First-principles data

* interstitial Na atom in normal-density a-SiO2 generated by bond switching, average of the lowest-energy sites of the cells: PBEsol on r²SCAN geometries (remark: not checked against measurements; the glass is a bond-switching model; charge or spin leaves the guest in some cells) (+/0) charge transition level above the VBM 5.17 eV
* non-crystalline SiO2 with 4.1 surface OH groups per square nanometer, reaction O-H* + Si(nBu)(OH)3 → O-Si(nBu)(OH)2* + H2O (Si(nBu)(OH)3 = butyltrihydroxysilane), cell footprint 1.45 nm²: rev-vdW-DF2//r²SCAN+rVV10 (remark: r2SCAN+rVV10 missed its lab check on barriers; one patch of a glass that a learned potential made; the slab has a lower form) activation energy from the adsorbed state 1.22 eV, transition-state energy relative to the separated reactants -0.09 eV
* unimolecular decomposition PtOBr⁻ → Br⁻ + PtO in vacuum: ωB97M-V//ωB97X-D3(BJ) (remark: not checked against measurements) ΔE_diss(0 K) 3.10 eV
* HCO* dissociation to CH* and O* on the Mo/N termination of β-Mo2N(001): harmonic transition-state theory on r²SCAN+rVV10//rev-vdW-DF2 (remark: the same calculation in rev-vdW-DF2 missed its lab check on barriers) log10(kf/s⁻¹) at 200 °C 0.4, log10(kf/s⁻¹) at 300 °C 2.6, log10(kf/s⁻¹) at 400 °C 4.2, 300 °C reverse rate constant per site at unit coverages, log10(k/s⁻¹) -6.6
* gas-phase addition MoO2(acac)2 + SiH4 → MoH(O)(SiH3O)(acac)2, acac: acetylacetonate: ωB97X-D3(BJ) partial charge on the product's molybdenum atom (Hirshfeld scheme) 0.87 e, partial charge on the product's silicon atom (Hirshfeld scheme) 0.34 e
* RuAl (CsCl structure) Σ3 (112)[1-10] STGB containing S substituted for Ru, solute concentration per unit boundary area: 4.59 nm⁻²: DFT (r2SCAN) (remark: the solute changed the boundary's structure) shortest S-Ru contact 2.32 Å, shortest S-Al contact 2.36 Å, S solute Bader net charge -1.26 e, segregation-induced normal expansion of the grain boundary, relative to the undecorated boundary 0.15 Å
* α-alumina [R-3c], interstitial W atom (W(i)), charge +1, spin 1/2, about Ci symmetry, nucleus: Al with 6 O at 1.83 to 1.98 Å, 3.69 Å from the atom with the most spin, mean of 2 alike: r²SCAN on HSE06 geometries (remark: the isotropic part lacks core polarization) isotropic hyperfine parameter a for ²⁷Al 2.97 MHz, axial hyperfine coupling constant b of ²⁷Al with A∥ = a + 2b 0.54 MHz
* CaF2 [Fm-3m], fluorite-type structure: DFT (r2SCAN) Bader charge of Ca (on the site beside 8 F) 1.69 e, Bader charge of F (on the site beside 4 Ca and 6 F) -0.85 e
* monoclinic HfO2 [P21/c], Ag on Hf's site, in its lowest form at each charge: DD-r²SCAN (remark: the supercell may bias an open shell's anisotropy; not checked against measurements) dE_f/dε_∥ ((001) biaxial strain, tension positive, charge state -2, EF = E_VBM) -222 meV/%, ∂E_form/∂ε for [100] uniaxial loading with free lateral relaxation, tensile strain positive, charge -2, Fermi energy at the VBM -101 meV/%
* gaseous InMe3(C2H4)⁻, doublet, anion of: (ethylene)trimethylindium: ωB97X-D3(BJ) Hirshfeld charge on In 0.45 e, Hirshfeld charge q(CH3) of each methyl ligand -0.34 e, Hirshfeld charge on the C2H4 ligand -0.43 e, Hirshfeld atomic spin population of indium 0.09, Hirshfeld spin population ρ_spin of each coordinated methyl group 0.01, Hirshfeld spin population on the ethylene ligand 0.87
* β-Si3N4(0001) surface with 6.0 NH2/nm² and 6.0 NH/nm², reaction N-H* + Ti(OiPr)4 → N-Ti(OiPr)3* + iPrOH (first ligand exchange), cell cross-section 1.50 nm² parallel to the surface: transition-state theory on HSE06-D3(BJ)//r²SCAN+rVV10 (remark: r2SCAN+rVV10 missed its lab check on barriers; the products lie above the transition state) log10[k(100 °C)/s⁻¹], starting from the adsorbed state 3.7, log10[k(200 °C)/s⁻¹], starting from the adsorbed state 5.5, log10[k(300 °C)/s⁻¹], starting from the adsorbed state 6.8, log10[k(400 °C)/s⁻¹], starting from the adsorbed state 7.6
* second transition state for Si-N bond cleavage in the silicon nitride cluster model Si(OH)3-NHSiF3 by H3PO4 in water, 3 further explicit waters, etchant at 1 mol/L, associative path; at this point: H transfer: ωB97M-V/SMD//B3LYP-D4 WBI of the Si–N bond to the leaving group 0.71, intrinsic atomic orbital (IAO) charge on the Si center 1.85 e, IAO charge on the leaving N -1.21 e